Computed values

Formula & Symmetry & Functional & Result \\
\hline
Ru & Fm-3m, cubic & PBEsol+DMFT & maximum dynamically screened moment of a d shell in the paramagnetic state 0.114 μB; highest instantaneous on-site magnetic moment of the d electrons 1.598 μB; ratio of the quasiparticle effective mass to the band mass 1.223 \\
TiHfSi & I4/mmm, tetragonal & mBEEF & heat of formation -0.68 eV atom⁻¹ \\